Simulation summary

r²SCAN run on Al3PAs2 in Pmm2, No. 25 finished: formation enthalpy = -0.7 eV per atom
SevenNet-l3i5+D3(BJ) (machine-learned potential) run on Ba2LaSbO6 in Fm-3m finished: formation enthalpy = -2.7 eV per atom
r²SCAN run on Sc4InAlN6 in Amm2, No. 38 finished: formation enthalpy = -1.6 eV per atom
GGA-PBEsol run on Lu3BiSb2O6 in C2/m, No. 12 finished: formation enthalpy = -2.4 eV per atom
PBEsol+SOC run on Cs2PdF3Cl in Amm2, No. 38 (remark: doubtful: it includes the strain energy of another functional's geometry) finished: formation enthalpy = -2.0 eV per atom
HSE run on Ca2Ni in I4/mcm, No. 140 (remark: doubtful: it includes the strain energy of another functional's geometry) finished: formation enthalpy = 0.0 eV per atom
r²SCAN+D3(BJ) run on Cs2TaOCl5 in I4mm finished: formation enthalpy = -2.2 eV per atom
AM05 run on Fe6TlGe in P4/mmm, No. 123 (remark: doubtful: it includes the strain energy of another functional's geometry) finished: formation enthalpy = 0.1 eV per atom
GGA-PBEsol run on CaAuF5 in P-1, No. 2 finished: formation enthalpy = -2.3 eV per atom
GGA-PBEsol run on Ga2AlBP4 in Amm2, No. 38 finished: formation enthalpy = -0.3 eV per atom
HSE run on W3NbC4 in P-6m2, No. 187 (remark: doubtful: it includes the strain energy of another functional's geometry) finished: formation enthalpy = -0.2 eV per atom
BEEF-vdW run on MgLaLuSiO6 in R3, No. 146 finished: formation enthalpy = -3.2 eV per atom
vdW-DF-cx run on Ga5PAsSb3 in R3m (remark: doubtful: it includes the strain energy of another functional's geometry) finished: formation enthalpy = -0.2 eV per atom
PET-OMat-S (machine-learned potential) run on Ta3Mo2 in I4/mmm, No. 139 finished: formation enthalpy = -0.2 eV per atom
DFT-LDA run on TaAl5 in Cm, No. 8 (remark: doubtful: it includes the strain energy of another functional's geometry) finished: formation enthalpy = -0.1 eV per atom
PET-MAD-S 1.6 (machine-learned potential) run on N2H8AtCl in F-43m, No. 216 finished: formation enthalpy = -0.6 eV per atom